1. hydroxylated (101) face of α-cristobalite (SiO2) bearing 4.9 Q³ silanols per nm², etch step (*O)3SiF + HCl(g) + H2O(g) → (*O)2SiClF + *OH + H2O(g) (HCl breaking the Si-O back bond, with H2O as the proton's relay), 1.63 nm² supercell: RPBE//r2SCAN+rVV10 (remark: r2SCAN+rVV10 missed its lab check on barriers; a higher saddle may lie on the way) reverse barrier height measured from the adsorbed product state 0.61 eV